crystal  space group  case  method  remark  result
Be$_2$YNbSi$_2$  P$\bar{3}$m1  neutral missing Be atom (v$_\text{Be}$), supercell of 24 atoms  GGA-PBE  -  density of states within about 0.4 eV of the Fermi level 0.284 states/eV per atom
SrCuSb  P6$_3$/mmc  Sc dopant on a Sr site (Sc$_\text{Sr}$), 25% Sc doping  PBEsol+SOC  -  density of states within about 0.4 eV of the Fermi level 0.342 states/eV per atom
NbMo$_2$  P$\bar{3}$m1  -  DFT-LDA  -  density of states within about 0.4 eV of the Fermi level 0.568 states/eV per atom
alpha-SnO  P4/nmm  P substituting for O, 1 in 16  revPBE+D3(BJ)  -  density of states within about 0.4 eV of the Fermi level 0.127 states/eV per atom
WSiC$_2$  P3m1  -  r²SCAN  -  density of states within about 0.4 eV of the Fermi level 0.326 states/eV per atom
Fe$_2$CoPt$_2$Ni$_3$  C2/m  -  AM05  -  density of states within about 0.4 eV of the Fermi level 0.953 states/eV per atom; spin polarisation near the Fermi level -56.33 %; largest spin moment on one atom 2.910 μB
MoN  P63/mmc  neutral O interstitial, 32-atom cell  GGA-PBE  doubtful: the k-mesh, or the interpolation on it, may be too coarse  density of states within about 0.4 eV of the Fermi level 0.414 states/eV per atom
chromium niobate  I$\bar{4}$m2  N dopant on an O site (N$_\text{O}$) (next to 1 Cr and 2 Nb), 12.5% N doping  GGA-PBEsol  -  density of states within about 0.4 eV of the Fermi level 0.358 states/eV per atom; spin polarisation near the Fermi level 98.51 %; net spin moment of the cell 5 μB; largest spin moment on one atom 2.414 μB
NbMo$_3$C$_2$N$_2$  P3m1  biaxially strained by +1.2% in the (0001) plane  DFT-LDA  -  density of states within about 0.4 eV of the Fermi level 0.311 states/eV per atom
NbW2Mo2C5  P3m1  neutral W vacancy (site 2 of 2), 40-atom cell  GGA-PBEsol  -  density of states within about 0.4 eV of the Fermi level 0.325 states/eV per atom
CaBe2Ge2-type LaNi$_2$As$_2$  -  -  GGA-PBE  -  density of states within about 0.4 eV of the Fermi level 0.507 states/eV per atom
SrPdPtAs2  Cmme  -  GGA-PBEsol  -  density of states within about 0.4 eV of the Fermi level 0.483 states/eV per atom